Calculated properties

ordered In₀.₅Ga₀.₅Sb₀.₅As₀.₅ [R3m], Pb_In center, 1 out of 7 by r2SCAN (remark: doubtful) => ΔE_sub 1.12 eV
Mg2AsI [R3m], (11-20) surface, 6.7 Å film by PBE+D3 => CBM depth below vacuum 3.58 eV
Mo2CuAl5 [P4/mmm], neutral Cu vacancy, 32-atom cell, from the pure elements by PBE => formation enthalpy 1.37 eV
ordered Ge₀.₂₅Si₀.₇₅O₂ [Cmmm] by r2SCAN => calculated largest E_g near the Fermi energy 4.700 eV, calculated energy of the lowest unoccupied state relative to the highest occupied state 4.700 eV
TiTaAl₆ [P4/mmm], neutral V_Al center (next to 8 Al and 4 Ti), 32-atom supercell, referenced to the pure elements by PBEsol => formation enthalpy 2.38 eV
CSi5 [C2/m] by r2SCAN (remark: doubtful: it includes the strain energy of another functional's geometry) => formation energy 0.22 eV per atom
Sc2In [P63/mmc], (11-20) surface, 5.1 Å film by PET-MAD-S 1.6 (machine-learned potential) => specific surface energy 1.17 J/m²
NaMo3Se3 [P63/m], (0001) surface, 8.9 Å film by PBEsol => CBM depth below vacuum 4.51 eV
BiSb₃Te₆ [Cm], neutral V_Sb center (site 1 of 3), 30 atoms/cell by PBE+D3(BJ) (remark: doubtful) => total spin moment per cell 0.355 μ_B, max. atomic spin moment m_s 0.025 μ_B
CuO [P42/mmc], (101) surface, 12.6 Å film by r2SCAN => specific surface energy 0.82 J/m²
SnGe [P63mc] by r2SCAN+D3(BJ) => N(E) within ~0.2 eV of E_F 0.018 states/eV per atom
ordered CdS₀.₅Se₀.₅ [P3m1], neutral Cdᵢ center, 36 atoms/cell by PBEsol => calculated largest E_g near the Fermi energy 0.325 eV, calculated energy of the lowest unoccupied state relative to the highest occupied state 0.033 eV
Li3SbTe4 [P-43m], neutral Te-on-Sb antisite, 32-atom cell, from the pure elements by PBEsol (remark: doubtful: it includes the strain energy of another functional's geometry) => formation enthalpy 1.13 eV
Sb₂SeSI₂ [Pmc2₁] by PET-MAD-S 1.6+D3(BJ) (machine-learned potential) => Hill shear modulus 10.15 GPa, Hill-averaged Young's modulus 26.05 GPa, Γ-point frequency of the computational cell's topmost phonon branch 306.7 cm⁻¹, mixing energy relative to SbSeI and SbSI in the Pnma structure 4.337 meV per atom, Hill-averaged Poisson ratio 0.283
ordered In₀.₅Ga₀.₅S₀.₅Se₀.₅ [R3m], two-dimensional (2D) nanosheet, 4L by PBE+D3 (remark: doubtful) => CBM depth below vacuum 3.91 eV
B2 PdCu [Pm3̄m], Ni_Cu center, 1 out of 16 by PET-OMat-S (machine-learned potential) => ΔE_sub 0.42 eV